compound & symmetry & case & theory & result \\
\hline
SiGe & Pmma & - & WC & min. optical phonon freq. at Γ (imag. as negative) 90.24 1/cm \\
Mn$_{4}$Al$_{3}$B$_{2}$ & P4/mmm & - & DFT (PBE) & cell volume per atom 11 Å3/atom \\
RuCo$_{3}$Si$_{4}$ & R3 & -4.5% uniaxial deformation along [1$\bar{1}$00], cell otherwise fixed & DFT (PBEsol) & mean distance to the closest neighbouring atom 2.274 Å; shortest Ru nearest-neighbour distance 2.310 Å; maximum first-shell bond length around ruthenium 2.797 Å \\
barium orthotitanate & I4/mmm & same cell size and shape as Sr$_{2}$TiO$_{4}$ & DFT (PBEsol) & calculated electronic band gap 1.7 eV \\